optPBE-vdW run on Cu4MnSe4 (copper manganese selenide) (No. 121) finished: net spin moment = 0.33 μB per atom
DFT-PBEsol run on Ti2CoCu intermetallic (No. 99), (110) surface, 6.4 Å thin film finished: net spin moment = 0.00 μB per atom
DFT-PBEsol run on Rb2MoWCl12 (R-3m) finished: net spin moment = 0.12 μB per atom
DFT-r2SCAN run on SrCuMnTe3 (strontium copper manganese telluride) (No. 11), (010) surface, 6.2 Å thin film finished: net spin moment = 0.67 μB per atom